When the (201) surface of La2Te4O11 (C2/c) (ending in O over Te, from the bulk band edges) is calculated with DFT-HSE06, the CBM depth below vacuum is 2.1 eV.